First-principles data

Q: What does GGA-PBEsol give for the band of the Si-O stretch of OH bonded to Si (mixed with the bend of OH bonded to Si; the higher in wavenumber of 2 such; one mode per cell) at the reacting site before the step O-H* + O-SiH3* → (O)2SiH2* + H2 (earlier: SiH3(NiPr2) binds at O-H and loses NiPr2 as HNiPr2) on amorphous SiO₂ with a surface OH density of 4.1 nm⁻² (slab model with a cell area of 1.5 nm²) (remark: one small patch, and a learned potential made the glass)?
A: The mean length of the stretching bonds is 1.604 Å.

Task: estimate the r2SCAN+rVV10 result for hydroxylated rutile SnO2(110), with 4.7 terminal OH and 4.7 bridging OH per nm², after adsorbing 4.7 HCl per nm² (in-plane supercell area: 1.29 nm2) (remark: from a provisional projection; sensitive to the slab's thickness).
Answer: mean H-O ICOHP (added H bonded to 1 O) -8.87 eV and mean H-O bond order ICOBI (added H bonded to 1 O) 0.75

Q: What does r2SCAN with half a core hole give for an O atom (neighbours Ga at 1.83 Å (which has 4 O), Ga at 1.85 Å (4 O), Ga at 2.05 Å (6 O)) in amorphous In-Ga-Zn oxide (In:Ga:Zn = 1:3:6) (defect-free, quenched sample 3, 1 eV broadening, energy scale calibrated to ZnO's measured peak) (remark: such values missed their lab check; a learned potential made the glass)?
A: The onset of the O K-edge absorption (where the cross-section reaches 0.25 Mb) is 532.61 eV, the centroid of the O K-edge absorption (over 528 to 548 eV) is 539.16 eV, the peak energy of the O K-edge absorption (1st of 3 peaks) is 535.5 eV, the peak energy of the O K-edge absorption (2nd of 3 peaks) is 540.0 eV and the peak energy of the O K-edge absorption (3rd of 3 peaks) is 546.4 eV.

Task: estimate the LAK on r2SCAN geometries result for a Ga atom (bonded to 4 O; 1.55 Å from the defect) at an O vacancy (charge +2; the missing O was bonded to 1 In and 2 Ga; nearest metals Ga at 1.6 Å, Ga at 2.1 Å, In at 2.3 Å, In at 3.3 Å and Zn at 3.6 Å) in non-crystalline InGaZnO₄ formed by cooling at 270 kelvin per picosecond (remark: such values missed their lab check; a learned potential made the glass; includes a lasting rearrangement of the glass).
Answer: quadrupole coupling C_Q of ⁷¹Ga -14.4 MHz

Task: estimate the harmonic transition-state theory on r2SCAN+rVV10//rev-vdW-DF2 result for SiF₂(ads) → SiF(ads) + F(ads) on Si-terminated NiSi₂(111) (remark: the same calculation in rev-vdW-DF2 missed its lab check on barriers).
Answer: log10 of the forward rate constant in s⁻¹ (200 °C) 6.3, log10 of the forward rate constant in s⁻¹ (300 °C) 7.4, log10 of the forward rate constant in s⁻¹ (400 °C) 8.1, log10 of the backward rate constant in s⁻¹ (300 °C, per site at unit coverages) 6.7 and log10 of the reaction probability per collision from the gas (300 °C) 0.0

Task: estimate the PBEsol on r2SCAN+rVV10 geometries result for rutile TiO₂ with 4 Ti replaced by Ga and 4 by Sb in a supercell of 8 formula units (lowest-energy config. found, stress = 0, SG P4̄21m, ideal rutile axes a ≤ b) (remark: not checked against measurements).
Answer: mean Born effective charge of Ga along a 3.27 e, mean Born effective charge of Ga along b 3.27 e, mean Born effective charge of Ga along c 3.86 e, mean Born effective charge of Sb along a 4.89 e, mean Born effective charge of Sb along b 4.89 e and mean Born effective charge of Sb along c 4.87 e

Q: What does DD-RSH-CAM give for an interstitial phosphorus atom in zincblende GaSb (F4̄3m) (remark: an unsure finite-size correction; not converged with the cell's size; a lower state may be missing; a charge may not be stable; this method missed its lab check on levels)?
A: The emission width at 300 K (electron capture at charge 0) is 0.24 eV.

Task: estimate the transition-state theory on r2SCAN+rVV10 result for the reaction Hf(NMe2)4 → C8H23HfN4* + H* (by C-H scission; Hf(NMe2)4 = tetrakis(dimethylamido)hafnium) on non-crystalline RuO₂ skin on Ru(0001) carrying 3.8 OH groups per nm² (native oxide of ruthenium, modelled) (surface cell area 1.57 nm², p = 10 Pa) (remark: this method missed its lab check on sticking probabilities; a structure isn't fully relaxed; includes a change of the surface's moments; includes a rearrangement of the surface; one patch of a glass that a learned potential made; with estimated vibrations).
Answer: log10 of the prefactor of the reaction from the adsorbed state in s⁻¹ (250 °C) 13.6 and log10 of the rate constant of the reaction from the adsorbed state in s⁻¹ (250 °C) 4.3

Q: What does B3LYP-D4/C-PCM give for the second transition state in the aqueous cleavage of the W-O bond of WO2(OH)-OWO2OH (a cluster model of WO3) by HO2⁻ (keeping its O-O bond) (3 further explicit waters, etchant at 1 mol/L, a path on which the metal first binds the new group; at this point: H transfer)?
A: The W-O distance (bond to the leaving group) is 1.967 Å and the magnitude of the imaginary frequency is 539 cm-1.

Q: What does B2GP-PLYP-D3(BJ)//ωB97X-D3(BJ) give for the gas-phase DEA pathway from Co(CO)₃(NO) to the fragment anion NO⁻ and its neutral counterpart Co(CO)₃ (remark: not checked against measurements; spin-contaminated)?
A: The thermochemical threshold energy at 0 K is 1.79 eV.

Q: What does ωB97M-V//ωB97X-D3(BJ) give for the dissociation of gas-phase GaHF⁺ into GaH⁺ and F (remark: not checked against measurements)?
A: The dissociation energy at 0 K is 4.49 eV.

Task: estimate the B3LYP-D4/C-PCM result for the first intermediate in the aqueous cleavage of the Si-O bond of Si(CH3)(OH)2-OH (a cluster model of a low-k organosilicate) by HF (3 further explicit waters, etchant at 1 mol/L, associative path; at this point: adduct).
Answer: Si-O distance (bond to the leaving group) 1.772 Å, Si-F distance (new bond) 1.780 Å and angle between the new bond and the bond to the leaving group 172 degrees

Q: What does binary-encounter-Bethe (BEB) theory on Hartree-Fock orbitals with an ωB97M-V threshold give for gaseous SiFBr3 (name: tribromofluorosilane) (remark: not checked against measurements)?
A: The electron-impact ionization rate coefficient (Maxwellian electrons, kT = 2 eV) is 2.5e-16 m³/s, the electron-impact ionization rate coefficient (Maxwellian electrons, kT = 3 eV) is 2.5e-15 m³/s, the electron-impact ionization rate coefficient (Maxwellian electrons, kT = 5 eV) is 1.8e-14 m³/s and the electron-impact ionization rate coefficient (Maxwellian electrons, kT = 10 eV) is 9.9e-14 m³/s.

Q: What does rev-vdW-DF2 give for B–O bond breaking in BO* to yield B* and O* on Si-terminated PtSi(011) (crystal axes b < a < c)?
A: The B-O distance in the transition state (breaking bond) is 2.49 Å, the magnitude of the transition state's imaginary frequency (rigid slab) is 203 cm-1, the net Bader charge on the adsorbate in the transition state is -1.44 e and the zero-point correction to the forward barrier is -0.05 eV.

Task: estimate the r²SCAN result for polar orthorhombic (Pca21) Hf0.5Zr0.5O2 with Gd on 12.5% of the cation sites, Ti on 6.25% of the cation sites and compensating vacancies on 3.12% of the O sites (stress-free, one quasi-random Hf13Zr13Gd4Ti2O62 cell, lowest unconstrained path found for polarization reversal in 32 formula units) (remark: not checked against measurements; the polar phase is strongly distorted).
Answer: switching barrier 59.0 meV per formula unit

Task: estimate the ωB97M-V//ωB97X-D3(BJ) result for the gas-phase dissociative ionization e⁻ + SiMe2(NC4H8) → SiMe2⁺ + NC4H8 + 2 e⁻ (ligand: pyrrolidino) (remark: not checked against measurements).
Answer: thermochemical threshold energy at 0 K 10.49 eV

Task: estimate the rev-vdW-DF2//ωB97M-V result for the gas-phase reaction SiI(CH3)3 → Si(CH2)(CH3)2 + HI (remark: the same calculation in ωB97M-V missed its lab check on main-group barriers; the saddle lies below the separated products).
Answer: activation enthalpy at 298 K (one step) 254.3 kJ/mol

Q: What does optB88-vdW//rev-vdW-DF2 give for the surface reaction Hf(NH)Br₂_ads → Hf(NH)Br_ads + Br_ads on HfN(100), Hf/N termination (remark: the same calculation in rev-vdW-DF2 missed its lab check; the program warned about an electronic state)?
A: The activation barrier from the adsorbed reactant is 0.34 eV.

Q: What does r²SCAN give for an In atom (bonded to 6 O; 3.94 Å from the defect) at an O vacancy holding one H (charge -1; as H on metal; the missing O was bonded to 3 In and 1 Zn; nearest metals In at 1.9 Å, In at 2.2 Å, In at 2.2 Å, In at 2.4 Å and Zn at 2.9 Å) in amorphous phase of In-Ga-Zn-O with 4:2:3 cation stoichiometry (remark: such values missed their lab check, which had only other elements; a learned potential made the glass; it may ionize in a larger cell; metals trap two of the electrons, and in HSE06 such forms are almost never as stable as charge +1)?
A: The quadrupole coupling C_Q of ¹¹⁵In is -216 MHz and the field-gradient asymmetry η is 0.46.

Task: estimate the LC-ωPBE-D3(BJ)/SMD//B3LYP-D4 result for OH⁻-induced Si–Si bond breaking in water at a SiHF-Si edge position of the H-passivated Si10 cage mimicking Si(100) (associative attack at 1 molar etchant, with 3 more water molecules included explicitly) (remark: this method missed its lab check; rough, as its top isn't a saddle).
Answer: Gibbs energy barrier at 25 °C (largest rise from the reactants or any minimum reached first) 44.2 kJ/mol and log10 of the Eyring rate per bond in s⁻¹ (25 °C, 1 mol/L of etchant) 5.1

Task: estimate the r²SCAN result for Co→Ir substitution (Co in place of Ir) at the Σ3 (112)[11̄0] symmetric tilt GB in CsCl-structure IrAl (segregation site: most compressed Ir, boundary area per solute atom = 0.88 nm²) (remark: not checked against measurements).
Answer: segregation energy from a substitutional site in bulk IrAl (negative if bound) 0.17 eV

Q: What does rev-vdW-DF2//r2SCAN+rVV10 give for Mo(CO)6 adsorbed on a full inhibitor layer of ethanol (bound by EtOH → C2H5O* + ½ H2; 6.7 per nm²) on bare W(110) (1.48 nm² cell) (remark: not checked against measurements; it binds more strongly between the inhibitors)?
A: The molecular adsorption energy (negative if bound) is -0.35 eV.

Q: What does LAK on r2SCAN geometries give for an O atom (bonded to 3 Ga; 2.40 Å from the defect) at an O vacancy (charge 0; the missing O was bonded to 3 Ga; nearest metals Ga at 1.4 Å, Ga at 1.6 Å, Ga at 2.3 Å, Ga at 3.4 Å and Zn at 3.4 Å) in gallium zinc oxide (amorphous, 2 Ga per 1 Zn) (remark: such values missed their lab check; a learned potential made the glass)?
A: The quadrupole coupling C_Q of ¹⁷O is 5.18 MHz.

Q: What does r2SCAN+rVV10 give for ZrO₂ in the tetragonal P42/nmc phase with 9.38% scandium and 9.38% vanadium substitution on the cation sublattice (stress-free, Zr₂₆Sc₃V₃O₆₄ SQS supercell, one configuration)?
A: The effective coordination number of Sc is 6.4, the mean bond length of Sc is 2.148 Å, the effective coordination number of Zr is 6.4, the mean bond length of Zr is 2.138 Å, the effective coordination number of V is 4.0 and the mean bond length of V is 1.748 Å.

Q: What does RPBE//rev-vdW-DF2 give for the reaction Ru(CH2CHCHCH2)* → Ru* + CH2CHCHCH2* on Ru(0001) (remark: this method puts whole depositions too far uphill)?
A: The reaction energy (each species adsorbed separately) is 0.12 eV.

Q: What does GGA-PBEsol give for PtGa (P213) (r2SCAN structure)?
A: The mean Fermi velocity is 5.48 ×10⁵ m/s.

Q: What does ωB97M-V/SMD//B3LYP-D4 give for the aqueous cleavage of the B-O bond of [B(OH)F2-OSiH3]⁻ (a cluster model of borosilicate glass) by water (3 further explicit waters, in pure water, dissociative path) (remark: this method missed its lab check; no saddle was found, so a constrained structure stands in for it; in ωB97M-V/SMD it lies below a neighboring minimum, so is no barrier from that side)?
A: The Gibbs energy of the second transition state relative to the separated reactants (B-O forms, 25 °C) is 90.1 kJ/mol.

Q: What does RPBE give for substitutional cobalt on the nickel site in MnP-type NiSi (Pnma) (remark: not checked against measurements)?
A: The lowest principal value of the elastic dipole (positive if it expands the crystal) is -1.9 eV, the middle principal value of the elastic dipole (positive if it expands the crystal) is -1.6 eV and the highest principal value of the elastic dipole (positive if it expands the crystal) is 0.1 eV.

Q: What does rev-vdW-DF2 give for the band of the scissor of BH2 bonded to two Ge (one mode per cell) at the reacting site after the step BH3(g) + H* → BH2* + H2(g) (at a surface Ge atom next to Ge) on H-covered Si(001)-2×1 (2.4 nm² cell) (remark: not checked against measurements; the product may have lower forms)?
A: The infrared intensity (per cell, field normal to the surface) is 11 km/mol.

Q: What does DD-PBE0 on HSE06 geometries give for substitutional magnesium on the indium site complexed with an oxygen-site vacancy in bixbyite In₂O₃ (Ia3̄) (charge +2, spin 1/2, on the In site with 6 O at a mean 2.19 Å, about C1 symmetry, nucleus: In with 6 O at 2.15 to 2.26 Å, 2.26 Å from the atom with the most spin) (remark: the isotropic part lacks core polarization)?
A: The isotropic ¹¹⁵In hyperfine coupling a is -57.7 MHz and the axial ¹¹⁵In hyperfine coupling b (A∥ = a + 2b) is -1.78 MHz.

Q: What does RPBE on rescaled r2SCAN geometries give for a freestanding 0.73 nm (100) film of RuSi (Pm3̄m) (5 atomic layers, Si-terminated on both sides, T = 300 K, transport along [010]) (remark: not checked against measurements)?
A: The ballistic conductance per width is 8.13 G₀/nm, the ballistic conductance per cross-sectional area is 0.855 ×10¹⁵ S/m², the ratio to the bulk's ballistic conductance per area is 1.93, the ratio to the bulk's conductivity (at the same constant relaxation time) is 0.835 and the share of the ballistic conductance in the majority spin channel is 44 %.

Q: What does HSE06 (partly with r2SCAN force constants) + T-matrix and Boltzmann transport give for Cd on C's site in C (Fd-3m) (charge +1, 3 unpaired electrons, no free-carrier scattering, 1e20 defects/cm³) (remark: the same calculation in r2SCAN missed its lab check on dopants that give free carriers; leaves out scattering by the defect's spin or reorientation; from a small supercell, whose images affect the defect strongly)?
A: The lattice thermal conductivity at 200 K is 703 W/(m K), the lattice thermal conductivity at 400 K is 503 W/(m K) and the lattice thermal conductivity at 600 K is 447 W/(m K).